When holes in Li3AlH6 [R-3] is calculated with HSE06 + SOC, the Seebeck coefficient α for a doping density of 1e+18/cm³ at 600 K is 740 μV/K, the Seebeck coefficient α for a doping density of 1e+19/cm³ at 600 K is 541 μV/K, the Seebeck coefficient α for a doping density of 1e+20/cm³ at 600 K is 344 μV/K and the Seebeck coefficient α for a doping density of 1e+21/cm³ at 600 K is 155 μV/K.
When p-type transport in alpha-lithium alanate is calculated with HSE06 + SOC, the Seebeck coefficient α for a doping density of 1e+18/cm³ at 600 K is 652 μV/K, the Seebeck coefficient α for a doping density of 1e+19/cm³ at 600 K is 454 μV/K, the Seebeck coefficient α for a doping density of 1e+20/cm³ at 600 K is 259 μV/K and the Seebeck coefficient α for a doping density of 1e+21/cm³ at 600 K is 90 μV/K.
We ran HSE06 + SOC on conduction electrons in SrSnOTe [Pnma] and found that its Seebeck coefficient α for a doping density of 1e+18/cm³ at 600 K is -673 μV/K, its Seebeck coefficient α for a doping density of 1e+19/cm³ at 600 K is -475 μV/K, its Seebeck coefficient α for a doping density of 1e+20/cm³ at 600 K is -280 μV/K and its Seebeck coefficient α for a doping density of 1e+21/cm³ at 600 K is -111 μV/K.
When p-type transport in indium(II) selenide [I4/mmm] is calculated with HSE06 + SOC, the Seebeck coefficient α for a doping density of 1e+18/cm³ at 600 K is -20 μV/K, the Seebeck coefficient α for a doping density of 1e+19/cm³ at 600 K is 78 μV/K, the Seebeck coefficient α for a doping density of 1e+20/cm³ at 600 K is 157 μV/K and the Seebeck coefficient α for a doping density of 1e+21/cm³ at 600 K is 69 μV/K.
We ran HSE06 + SOC on electrons in ZrPtSi [Pnma] and found that its Seebeck coefficient α for a doping density of 1e+18/cm³ at 600 K is -19 μV/K, its Seebeck coefficient α for a doping density of 1e+19/cm³ at 600 K is -20 μV/K, its Seebeck coefficient α for a doping density of 1e+20/cm³ at 600 K is -34 μV/K and its Seebeck coefficient α for a doping density of 1e+21/cm³ at 600 K is -42 μV/K.
We ran HSE06 + SOC on holes in BaTaVO6 [P3] and found that its Seebeck coefficient α for a doping density of 1e+18/cm³ at 600 K is 772 μV/K, its Seebeck coefficient α for a doping density of 1e+19/cm³ at 600 K is 574 μV/K, its Seebeck coefficient α for a doping density of 1e+20/cm³ at 600 K is 380 μV/K and its Seebeck coefficient α for a doping density of 1e+21/cm³ at 600 K is 207 μV/K.
When p-type transport in SnF3 [Fm-3m] is calculated with HSE06 + SOC, the Seebeck coefficient α for a doping density of 1e+18/cm³ at 600 K is 748 μV/K, the Seebeck coefficient α for a doping density of 1e+19/cm³ at 600 K is 550 μV/K, the Seebeck coefficient α for a doping density of 1e+20/cm³ at 600 K is 351 μV/K and the Seebeck coefficient α for a doping density of 1e+21/cm³ at 600 K is 150 μV/K.
When conduction electrons in CdSnSbAs [Cc] is calculated with HSE06 + SOC, the Seebeck coefficient α for a doping density of 1e+18/cm³ at 600 K is -116 μV/K and the Seebeck coefficient α for a doping density of 1e+19/cm³ at 600 K is -66 μV/K.
We ran r2SCAN + SOC on holes in LiN3·H2O [P63/mcm] and found that its Seebeck coefficient α for a doping density of 1e+18/cm³ at 600 K is 685 μV/K, its Seebeck coefficient α for a doping density of 1e+19/cm³ at 600 K is 487 μV/K, its Seebeck coefficient α for a doping density of 1e+20/cm³ at 600 K is 291 μV/K and its Seebeck coefficient α for a doping density of 1e+21/cm³ at 600 K is 118 μV/K.
When conduction electrons in K2NaGaP2 [Ibam] is calculated with HSE06 + SOC, the Seebeck coefficient α for a doping density of 1e+18/cm³ at 600 K is -645 μV/K, the Seebeck coefficient α for a doping density of 1e+19/cm³ at 600 K is -448 μV/K, the Seebeck coefficient α for a doping density of 1e+20/cm³ at 600 K is -262 μV/K and the Seebeck coefficient α for a doping density of 1e+21/cm³ at 600 K is -123 μV/K.
When p-type transport in ErCuPb [P63mc] is calculated with HSE06 hybrid DFT, the Seebeck coefficient α for a doping density of 1e+18/cm³ at 600 K is -19 μV/K, the Seebeck coefficient α for a doping density of 1e+19/cm³ at 600 K is -19 μV/K, the Seebeck coefficient α for a doping density of 1e+20/cm³ at 600 K is -19 μV/K and the Seebeck coefficient α for a doping density of 1e+21/cm³ at 600 K is 1 μV/K.
When conduction electrons in GaAl4P5 [Imm2] is calculated with r2SCAN + SOC, the Seebeck coefficient α for a doping density of 1e+18/cm³ at 600 K is -558 μV/K, the Seebeck coefficient α for a doping density of 1e+19/cm³ at 600 K is -362 μV/K, the Seebeck coefficient α for a doping density of 1e+20/cm³ at 600 K is -177 μV/K and the Seebeck coefficient α for a doping density of 1e+21/cm³ at 600 K is -63 μV/K.
When electrons in MgGa2SiN4 [I-42m] is calculated with r2SCAN + SOC, the Seebeck coefficient α for a doping density of 1e+18/cm³ at 600 K is -420 μV/K, the Seebeck coefficient α for a doping density of 1e+19/cm³ at 600 K is -228 μV/K and the Seebeck coefficient α for a doping density of 1e+20/cm³ at 600 K is -79 μV/K.
We ran r2SCAN + SOC on conduction electrons in BaSeS2 [P-421m] and found that its Seebeck coefficient α for a doping density of 1e+18/cm³ at 600 K is -577 μV/K, its Seebeck coefficient α for a doping density of 1e+19/cm³ at 600 K is -381 μV/K, its Seebeck coefficient α for a doping density of 1e+20/cm³ at 600 K is -204 μV/K and its Seebeck coefficient α for a doping density of 1e+21/cm³ at 600 K is -104 μV/K.
We ran HSE06 + SOC on p-type transport in thorium(IV) oxide [Fm-3m] and found that its Seebeck coefficient α for a doping density of 1e+18/cm³ at 600 K is 846 μV/K, its Seebeck coefficient α for a doping density of 1e+19/cm³ at 600 K is 648 μV/K, its Seebeck coefficient α for a doping density of 1e+20/cm³ at 600 K is 450 μV/K and its Seebeck coefficient α for a doping density of 1e+21/cm³ at 600 K is 256 μV/K.
When electrons in MgScRhO4 [Imma] is calculated with HSE06 + SOC, the Seebeck coefficient α for a doping density of 1e+18/cm³ at 600 K is -554 μV/K, the Seebeck coefficient α for a doping density of 1e+19/cm³ at 600 K is -359 μV/K, the Seebeck coefficient α for a doping density of 1e+20/cm³ at 600 K is -192 μV/K and the Seebeck coefficient α for a doping density of 1e+21/cm³ at 600 K is -107 μV/K.